DFT results

rhombohedral Al4ZnAs4Se (space group R3m, no. 160), valence-band holes
functional: r2SCAN + SOC
peak thermoelectric power factor per relaxation time at 300 K for a thermopower magnitude of 100 μV/K or more: 2.8 ×10¹⁰ W/(m K² s)
peak thermoelectric power factor per relaxation time at 600 K for a thermopower magnitude of 100 μV/K or more: 13 ×10¹⁰ W/(m K² s)